Computed values

[r2SCANh] Mg₄TiN₄ in P1̄: theoretical band gap = 2.87 eV
[r2SCANh] GaGeAs in P4₁2₁2: theoretical band gap = 1.48 eV
[HSE] KNaLiAs in R3m: theoretical band gap = 0.80 eV
[HSE] Sb₂Te₃ (antimony telluride) in Pnma: theoretical band gap = 0.84 eV; vs experiment: Sb2Te3 (tetradymite, R-3m): band gap 0.3 eV (298 K)
[HSE] Li₂PrGaS₄ in I4̄2m (remark: 4f levels left out): theoretical band gap = 3.03 eV
[r2SCAN+U] Sr₃Ni₂O₆ in R3̄c: theoretical band gap = 1.73 eV
[HSE] ZrTi₃O₈ in P2/c: theoretical band gap = 4.04 eV
[r2SCAN+rVV10] FeSbSe in P2₁/c: theoretical band gap = 0.72 eV